Computed values

* alpha-quartz SiO2 (P3221), Si-site Cd, charge +1, spin 3/2, about C1 symmetry, nucleus: Si with 4 O at 1.59 to 1.67 Å, 4.01 Å from the atom with the most spin: PBEsol on HSE06 geometries (remark: a lower, rearranged state exists; the isotropic part lacks core polarization) ²⁹Si isotropic hyperfine coupling constant 11.1 MHz, A_dip(²⁹Si) (A∥ = A_iso + 2A_dip) -0.35 MHz
* NH2 on GaN(0001) whose topmost Ga atoms carry H at 75% occupancy, coverage 0.95 per nm², reacted: NH3 (with H from the surface, on Ga): r2SCAN+rVV10 (remark: not checked against measurements; the slab has an unscreened polarization field; other products may be lower) energy change on reactive adsorption of the gas-phase molecule (negative if exothermic) -3.22 eV
* rutile (TiO2), complex of Ti-site Mg and the H interstitial, q = -1: DFT (r2SCAN) (remark: such values missed their lab check, which had only other elements) initial-state Ti 2p core-level binding energy shift relative to the pristine crystal for an atom 2.5 Å from the defect center -0.18 eV, initial-state Ti 2p BE shift vs. the perfect crystal (avg. of 2 atoms, 2.9 Å from defect center) -0.16 eV, initial-state Ti 2p core-level binding energy shift relative to the pristine crystal for an atom 3.8 Å from the defect center -0.21 eV
* HfO2(001) (monoclinic, hydroxylated, 7.6 bridging OH/nm²), gain peak (mostly the O-H stretch of hydrogen-bonded OH bonded to two Hf; the lower in wavenumber of 2 such) in the infrared difference spectrum (after less before, reacting groups only, field normal to the surface, 20 cm-1 line width) of the step O-H* + MoO2Cl2 → O-MoO2Cl* + HCl, 1.1 nm² supercell: r2SCAN+rVV10 (remark: not checked against measurements; the product may have lower forms) IR band strength gained per cell, quoted for a single line with the same peak height 2.7 km/mol
* amorphous oxide with a metal composition of In:Ga:Zn = 2:1:2, O atom (neighbours Ga at 1.91 Å (which has 3 O), Ga at 1.98 Å (5 O), Zn at 2.03 Å (4 O), In at 2.29 Å (6 O); 2.97 Å from the defect) at an O vacancy (charge 0; the missing O was bonded to 1 In, 1 Ga and 1 Zn; nearest metals Ga at 1.6 Å, In at 1.6 Å, Zn at 2.0 Å, In at 3.3 Å and Zn at 3.4 Å): r2SCAN ΔSCF (remark: not checked against measurements; a learned potential made the glass) O 1s BE shift vs. mean O BE of the defect-free film 0.42 eV
* gas-phase dissociative ionization e⁻ + Ti(OMe)4(AsH3) → Ti(OMe)3(AsH3)⁺ + OCH3 + 2 e⁻: r2SCAN-D4//ωB97X-D3(BJ) (remark: not checked against measurements) thermochemical threshold at 0 K 9.16 eV
* amorphous oxide with a metal composition of In:Ga:Zn = 1:2:1, O atom (bonded to 2 In and 2 Ga; 3.06 Å from the defect) at interstitial H (charge +1; as a hydroxyl; nearest metals Ga at 2.5 Å, Ga at 2.5 Å, Zn at 2.9 Å, In at 3.0 Å and In at 3.9 Å): DFT (r2SCAN) (remark: such values missed their lab check; a learned potential made the glass) ¹⁷O quadrupole coupling constant (C_Q) -2.86 MHz, asymmetry η_Q of the quadrupole coupling tensor 0.63
* Al7BN8 (Cm), Al-site Ir, chemically ordered alloy, 4b site, 4 N neighbors, mean bond length 1.90 Å: G0W0@r2SCAN + r2SCAN relaxation energies (remark: spin-orbit coupling matters here, and is left out; less sure for a partly filled d or f shell; the host's gap may be too narrow; not converged with the cell's size; not checked against measurements) transition level ε(2+/1+) measured from the VBM 1.88 eV, transition level ε(1−/2−) measured from the VBM 3.68 eV, transition level ε(2−/3−) measured from the VBM 4.42 eV
* NbAs (I41md), free-standing 0.68 nm thick (112) film, asymmetric slab of 6 atomic layers, ordered H adlayer of 3.2 atoms/nm² on the Nb-terminated top surface, T = 300 K, transport along [11-1]: DFT (r2SCAN) (remark: not checked against measurements; magnetic here, unlike the bulk, perhaps spuriously; functionals differ widely on its moments; gapped, so only thermal carriers conduct and the value is very unsure) G_ball/W 0.197 G₀/nm, Sharvin conductance per unit area 0.0224 ×10¹⁵ S/m², (G_bal/A)/(G_bal/A)_bulk 0.755, conductivity relative to bulk at the same constant relaxation time 0.387, ratio of majority-spin to total ballistic conductance 84 %, ballistic conductance normalised by that of the bare film for the same transport direction 0.522
* the reaction CCHCHCHCHC* + O* → CCHCHCHCC* + OH* on Ir(100): rev-vdW-DF2 (remark: this method missed its lab check) energy barrier measured from the isolated adsorbed reactants 1.31 eV
* beta-Ga2O3 (C2/m), F on O's site next to a vacancy of Ga, on the Ga site with 4 O neighbours at a mean 1.84 Å and the O site with 3 Ga neighbours at a mean 1.91 Å, net spin 1 μB at charge -1 and 0 μB at charge -2, in a metastable form at charge -2: HISS (remark: such values missed their lab check) vertical emission energy for radiative electron capture at charge state -1 1.05 eV, vertical photoionisation energy for electron release from charge state -2 3.88 eV
* the reaction HCOOH* → COOH* + H* on Ru(10-15) precovered with 5.9 C2H5 per nm², 1.35 nm² cell: r2SCAN+rVV10//rev-vdW-DF2 (remark: the same calculation in rev-vdW-DF2 missed its lab check on clean surfaces' barriers; the layer rearranges into a lower form than its reference; the layer rearranges into a higher form than its reference, and a lower one may exist; the layer has a lower arrangement that the search missed; the search may have missed a lower arrangement of the layer) reverse reaction barrier with respect to separately adsorbed products 1.44 eV
* the reaction Si2Cl6* → SiCl2SiCl3* + Cl* on Si-terminated IrSi(011) (axes b < a < c) precovered with 3.8 PF3 per nm², 1.57 nm² cell: harmonic transition-state theory on RPBE//rev-vdW-DF2 (remark: the saddle has no imaginary mode on a rigid slab; the saddle is mainly another motion than the bond's breaking; may be too fast, as any rise to the separated fragments isn't counted; the reactant is unbound in this method, so this means little) lg(k_fwd/s⁻¹) at 200 °C -10.2, lg(k_fwd/s⁻¹) at 300 °C -6.3, lg(k_fwd/s⁻¹) at 400 °C -3.5
* amorphous In-Ga-Zn oxide (In:Ga:Zn = 2:3:1), O atom (bonded to 1 In and 2 Ga; 2.74 Å from the defect) (the lower in coupling of 2 such) at interstitial H (charge -1; as H on metal; nearest metals In at 1.9 Å, In at 2.0 Å, Ga at 3.0 Å, Ga at 3.2 Å and In at 3.4 Å): LAK on r2SCAN geometries (remark: such values missed their lab check; a learned potential made the glass; the structure isn't a minimum in HSE06; usually not the lowest form at this charge) ¹⁷O quadrupole coupling constant (C_Q) 3.59 MHz
* theta-Al2O3, Al-site Mg, charge +1, spin 1, on the Al site with 6 O at a mean 1.93 Å, about Cs symmetry, nucleus: O with 3 Al at 1.77 to 1.90 Å, 3.06 Å from the atom with the most spin: hybrid DFT (HSE06) ¹⁷O isotropic hyperfine coupling constant -2.29 MHz, electron–nuclear dipolar coupling constant T for ¹⁷O (A∥ = A_iso + 2T) -2.61 MHz, C_Q(¹⁷O) 2.33 MHz, asymmetry of the EFG tensor 0.39, spin density integrated over the atom's Voronoi cell 0.032 electrons, site-projected net spin of s character (PAW sphere) 0.001 electrons
* amorphous In-Zn-O with In:Zn = 5:1, In atom (with a share of the trapped electrons; neighbours O at 2.05, 2.06 and 2.19 Å; nearest metal In at 2.82 Å; 2.88 Å from the defect) at an O vacancy holding one H (charge -1; as H on metal; the missing O was bonded to 3 In; nearest metals In at 1.7 Å, In at 2.0 Å, In at 2.3 Å, In at 2.9 Å and Zn at 3.4 Å): LAK ΔSCF on r2SCAN geometries (remark: not checked against measurements; a learned potential made the glass; the structure isn't a minimum in HSE06; it may ionize in a larger cell; metals trap two of the electrons, and in HSE06 such forms are almost never as stable as charge +1; without the cell's charged background, about 0.2 eV higher per unit of positive charge) In 3d BE shift vs. mean In BE of the defect-free film -0.45 eV
* additional niobium atom in the amorphous Ru72B28 matrix, seeded in the largest open-volume sites and relaxed, site-averaged: PBEsol on r2SCAN geometries (remark: not checked against measurements; a learned potential made the glass; other atoms move most in some hops) saddle-point energy of the lowest-barrier hop relative to bulk Nb 2.28 eV
* the aqueous cleavage of the In-As bond of In(OH)2(H2O)-AsH2 (a cluster model of InAs) by acid hydrolysis with H3O⁺, 3 further explicit waters, etchant at 1 mol/L, hydrolysis: PBE0-D3(BJ)/SMD//B3LYP-D4 (remark: this method missed its lab check; includes the metal's uptake of water; the metal may hold too few waters) Gibbs free energy change from the separated reactants to the product complex at 25 °C 22.1 kJ mol⁻¹
* interstitial O atom in the vicinity of the a-Al2O3/a-In3GaZn2O8 interface, 2.5 Å into the amorphous In3GaZn2O8 from interface 2, bonded to 1 Ga + 2 In + 1 Zn at charge +1, bonded to 3 In + 1 Zn at charge -2: HISS (remark: one site in one model; shallow levels aren't counted; the defect moves or rebonds away from this site) equilibrium trap charge state with E_F at E_v of a-In3GaZn2O8 1 e, stable charge state at the CBM of amorphous In3GaZn2O8 -2 e
* pristine Ag(111), ordered monolayer of the alcohol C10H5F17O (R-OH → RO* + ½ H2, R = 1H,1H,2H,2H-perfluorodecyl), 1-molecule cell, 3.47 molecules/nm²: BEEF-vdW on rev-vdW-DF2 geometries (remark: this kind of calculation missed its lab check; such changes were mostly too negative) WF shift vs. uncoated substrate 1.45 eV
* clean (110) face of SnO2 in the rutile structure, N atom (in C9H17HfN2; bonded to 2 C and Hf; N-C 1.45 to 1.46 Å, N-Hf 2.04 Å) of reacted HfCp(NMe2)3 (split into C9H17HfN2 (on O) and C2H6N (on Sn)), adsorbate coverage of 0.78 per nm²: r2SCAN ΔSCF on r2SCAN+rVV10 geometries (remark: its lab check passed, but had no case like this; other products may be lower) N 1s core ionization energy (relative to the vacuum level of the surface with no adsorbate, calibrated using one experimental peak) 403.91 eV
* a Si vacancy with added 4 H near the interface of HfO2/SiO2 on Si0.75Ge0.25(001) strained to Si, 3.1 Å into the Si0.75Ge0.25 from interface 1, the upper (001) face of Si0.75Ge0.25 against SiO2: DFT (r2SCAN) (remark: one site in one model; not checked against measurements) binding energy (positive if bound) relative to 4 separate atoms of interstitial H 6.6 Å into the Si0.75Ge0.25 (Fermi level at the VBM of Si0.75Ge0.25) 8.09 eV
* a single Cr adatom on bare monoclinic ZrO2(-111): r2SCAN+rVV10 (remark: this method missed its lab check on barriers; assumes that the spin changes freely along the path) adatom migration barrier for hopping in the most favourable direction 0.685 eV
* Ni2Si (Pnma), dissolved Mg, rich limits from the elemental reference phases or the onset of spontaneous vacancy formation, neglecting secondary compound phases: PBEsol on r2SCAN geometries (remark: the same calculation in r2SCAN missed its lab check) Q (V_Ni mechanism, equilibrium, Ni-rich, from the most stable site) 4.38 eV, activation energy for Ni-vacancy-mediated diffusion at equilibrium under Si-rich conditions, referenced to the most stable site 1.59 eV